Crystal; Space group; Case; Functional; Remark; Result
cubic intermetallic Ti6Ir7Al16; Fm-3m; neutral vacancy on the Ti sublattice, 29-atom simulation cell; DFT-r2SCAN; -; "mean outward shift of the defect site's first shell of neighbours 0.024 Å; largest shift of a host atom 0.516 Å"
orthorhombic Si15C; Cmm2; neutral interstitial Cu, 32-atom supercell, Si-rich conditions; DFT-r2SCAN; -; formation energy 1.45 eV
rhombohedral AISe; R3m; (11-20) face, 4.3 Å thick film; DFT-PBEsol; -; ionization potential 5.78 eV
tetragonal zirconium palladium indium antimonide Zr2Pd2InSb; I-42d; Cu at the Pd position, substituted fraction x = 1/8; r²SCAN+rVV10; -; "computed widest gap near the Fermi level 0.424 eV; computed gap between filled and empty levels 0.000 eV"
BaSrCa2Sb2O; I4mm; -; MACE-MPA-0 (machine-learned potential); -; lowest optical phonon at the zone centre (negative if imaginary) 59.73 cm⁻¹
trigonal calcium tin telluride Ca2SnTe3; P-3m1; -; DFT-PBEsol; -; formation energy -1.17 eV per atom
orthorhombic KLaYMnO5; Imm2; -; DFT-r2SCAN; -; formation energy -2.94 eV per atom
Mn3Sb; -; (111) film, about 9 Å thick, with Fe for the outermost Mn; DFT-PBEsol; -; net magnetic moment 1.61 μB per atom
monoclinic magnesium cadmium zinc selenide MgCd3Zn2Se6; Cm; -; DFT-HSE06; -; "computed widest gap near the Fermi level 1.952 eV; computed gap between filled and empty levels 1.952 eV"
rhombohedral intermetallic La2RuNi3; R-3m; Zr at the La position, substituted fraction x = 1/8; vdW-DF-cx; doubtful: it includes the strain energy of another functional's geometry; substitution energy -0.26 eV
orthorhombic niobium tin carbide Nb3SnC; Cmcm; -; MS-B86bl; -; formation energy -0.43 eV per atom
monoclinic Ga2AlInTeSeS2; Cm; -; PET-OMat-S+D3(BJ) (machine-learned potential); -; formation energy -0.56 eV per atom
IrCo2Al3; P4/mmm; In substituting for Ir, 1 in 4; rVV10; -; "density of states within about 0.4 eV of the Fermi level 0.429 states/eV per atom; spin polarisation near the Fermi level 17.28 %; largest spin moment on one atom 0.511 μB"
cubic Hf4Zr4MoW3Ir4; P-43m; -; DFT-r2SCAN; -; "density 14.59 g/cm³; mean distance to the nearest neighbour 2.844 Å; lattice constant a 6.574 Å; mean distance from Mo to its 8 nearest neighbours 2.842 Å; mean distance from W to its 8 nearest neighbours 2.848 Å"
SnSiGe2; P-3m1; (10-10) surface, 3.6 Å film, hydrogen-capped; DFT-HSE06; -; computed smallest direct gap 1.856 eV
elpasolite Cs2NaSbCl6; -; neutral vacancy on the Cl sublattice, 40-atom cell, chemical potentials of the pure elements; DFT-PBEsol; -; formation energy 2.81 eV
rhombohedral manganese palladium sulfide MnPdS2; R-3m; (11-20) face, 9.3 Å thick film; PBEsol+DMFT; -; "largest lasting moment of a d shell in the paramagnet 3.886 μB; largest instantaneous moment of a d shell 4.011 μB"
rhombohedral intermetallic Pt3Zn2; R-3m; -; DFT-HSE06; doubtful: it includes the strain energy of another functional's geometry; formation energy -0.48 eV per atom
Ba2PtSi; Amm2; Ge substituting for Si, 1 in 8; r²SCAN+SOC; -; density of states within about 0.4 eV of the Fermi level 0.576 states/eV per atom
boron monoselenide; -; neutral vacancy on the Se sublattice in a sheet, 36-atom simulation cell; TM; -; "computed widest gap near the Fermi level 0.746 eV; computed gap between filled and empty levels 0.586 eV"
monoclinic Ga3B5In4P8As4; C2; -; PET-OMat-S (machine-learned potential); -; "longitudinal speed of sound in a polycrystal 5.698 km/s; transverse speed of sound in a polycrystal 3.240 km/s; elastic Debye temperature 402.2 K"
CdSnO2; P21/m; (100) surface, 11.9 Å film; r²SCAN+D3(BJ)-ATM; -; ionization potential 4.52 eV
tetragonal beryllium zinc sulfide BeZnS2; P-4m2; P at the S position, substituted fraction x = 1/16; r²SCAN+D3(BJ)-ATM; -; substitution energy 2.89 eV
ZrTeS4; -; Sb at the Te position in a sheet, substituted fraction x = 1/6; DFT (LDA); -; work function 6.23 eV
tetragonal Zr2N2O; I4/mmm; (101) face, 3.8 Å thick film; DFT-HSE06; -; "mean distance to the nearest neighbour 1.988 Å; distance between the film's outermost nuclei 1.850 Å; shortest distance between two atoms 1.971 Å"
Sr3InCrO6; R-3c; Si substituting for In, 1 in 4; DFT-r2SCAN; not the ground state; "lattice constant a 9.709 Å; lattice constant c 11.06 Å; mean distance from the doped site to its 6 nearest neighbours 1.867 Å; change in volume per atom -0.522 %"
orthorhombic uranium technetium carbide UTcC2; Pnma; (001) face, 5.5 Å thick film; DFT-HSE06; doubtful: it includes the strain energy of another functional's geometry; surface energy 2.88 J/m²
monoclinic Sb2Te5; C2/m; -; rev-vdW-DF2; -; formation energy 0.03 eV per atom
orthorhombic intermetallic TaNb2; Cmmm; (010) face, 20.8 Å thick film; DFT-PBEsol; -; work function 4.71 eV
chromium gallium carbide MAX phase; -; Be at the Cr position, substituted fraction x = 1/16; DFT-PBEsol; -; "density of states within about 0.4 eV of the Fermi level 0.826 states/eV per atom; spin polarisation near the Fermi level 5.43 %; net spin moment of the cell 1.991 μB; largest spin moment on one atom 0.391 μB"
orthorhombic intermetallic Ti5Cu; Cmmm; (100) face, 6.0 Å thick film; HSE12; doubtful: it includes the strain energy of another functional's geometry; surface energy 1.90 J/m²
monoclinic intermetallic TiCu2Al; P2/m; neutral Al antisite on the Cu site (next to 4 Al, 6 Cu and 2 Ti), 36-atom simulation cell; DFT (LDA); -; density of states within about 0.4 eV of the Fermi level 0.812 states/eV per atom